Calculated properties

Compound, Space group, System, Theory, Result
hexagonal hafnium lead carbide, P6₃/mmc, -, DFT (r2SCAN), net magnetic moment 0.00 μB per atom
K2CuV2O8, P21, -, r2SCAN+U, bulk modulus 31 GPa
orthorhombic Al₄As₂Se₄Zn, C222, Be_Al, "the study of a defect (r2SCAN+rVV10, against HSE06's band edges, with one trapped carrier's self-interaction removed)", "defect's formation energy in mid-gap, under the growth that favours it 0.62 eV"
CsRbSiTe3, C2/m, -, r2SCAN+rVV10, density 4.15 g/cm³; energy above competing phases 12 meV/atom